DFT results

r²SCAN run on KDyP4O12 (space group C2/c) (remark: 4f levels left out) finished: energy above hull = 0.0 meV/atom, density = 3.67 g/cm³